First-principles data

Formula & Symmetry & Functional & Remark & ΔE$_{mix}$ vs. P4/mmm HgMoIr$_2$ and P4/mmm HgMoNi$_2$ [meV/atom] \\
\hline
Hg$_2$Mo$_2$Ni$_3$Ir intermetallic & I4mm & optB88-vdW & doubtful: it includes the strain energy of another functional's geometry & -0.224 \\
Hg$_2$Mo$_2$NiIr$_3$ intermetallic & I4mm & optB88-vdW & doubtful: it includes the strain energy of another functional's geometry & -2.644 \\